ordered Hf0.5Zr0.5O2 (space group P21), zirconium-site zinc, alloy with an ordered atomic arrangement
functional: DFT (r2SCAN)
remark: this charge state isn't settled
Q_Bader(Zn), q = +2: 1.45 e
Q_Bader(Zn), q = +1: 1.40 e